Computed values

1. cyclo[C(C(C)(CH2))CHCC(C)CHCH] adsorbed on Ru(10-11): rev-vdW-DF2 (remark: this method missed its lab check) formation energy (against CH4(g) and H2(g)) 9.22 eV
2. (N2)_i in a-InGaO (In:Ga = 1:2), averaged over sites bordering voids, Fermi level at the bottom of the conduction band, N2 gas as reference: DD-PBE0 (remark: a learned potential made the glass; not checked against measurements; without dispersion) formation energy (charge 0) 1.85 eV